At the DFT (PBEsol) level, Cr2Co3Sn2 intermetallic (space group #160) shows an E_f of 0.08 eV/atom. According to r2SCAN meta-GGA, K4OBr2 (space group I4/mmm) (+3% uniaxial strain along [110], other dimensions held) has a mean nearest-neighbour (NN) spacing of 2.795 Å, a distance from bromine to the closest atom in its first coordination shell of 3.344 Å and a longest Br–X distance (X = first-shell neighbor) of 3.753 Å. At the HSE06+D3 level, C3H3BrN2O3 (space group #11) shows a cell parameter a of 6.839 Å, a c lattice constant of 7.035 Å, a crystallographic density Dx of 2.201 g/cm³, a mean nearest-neighbour (NN) spacing of 1.270 Å and a β angle of the conventional unit cell of 106.7 °. According to GAM, manganese rhodium oxide (MnRh3O8) (space group #166) (remark: doubtful) has a spectral reflectance at 589 nm of 23.09 %, a n(589 nm) of 2.550, an imaginary part of the refractive index at 589 nm of 0.812, a n(193 nm) of 1.338 and an imaginary part of the refractive index at 193 nm of 2.052.